First-principles data

## InLa5Se8 (No. 82)
r²SCAN+rVV10 and r²SCAN results
electron Frohlich coupling: 1.42
electron polaron binding: 32 meV
electron polaron mass: 0.97 m_e
hole Frohlich coupling: 1.35
hole polaron binding: 31 meV
hole polaron mass: 0.85 m_e